Within PBE+D3(BJ), Hf2V2S7Se (No. 156) is found to have a net magnetic moment μ of 0.17 μB/atom.